Calculated properties

crystal, case, theory, remark, site-averaged ²H NMR quadrupolar coupling magnitude C_Q (21 sites) [MHz], "unsigned quadrupolar coupling C_Q of the ²H nucleus, lowest value among 21 sites [MHz]", upper end of the range of ²H C_Q magnitudes at 21 sites [MHz], "site-to-site variation in the absolute ²H quadrupole coupling constant C_Q (1σ, 21 sites) [MHz]", mean magnitude of the ²H quadrupolar coupling constant C_Q over the 4 sites whose O is bonded to 1 In and 1 Ga [MHz], "size of the quadrupole coupling C_Q of ²H (mean over the 3 sites where its O is bonded to 1 In, 1 Ga and 1 Zn) [MHz]"
amorphous oxide with a metal composition of In:Ga:Zn = 1:3:2, hydroxyl's H at interstitial H (charge +1), LAK on r2SCAN geometries, "such values missed their lab check, which had only other elements; a learned potential made the glass", 0.243, 0.161, 0.298, 0.044, 0.222, 0.261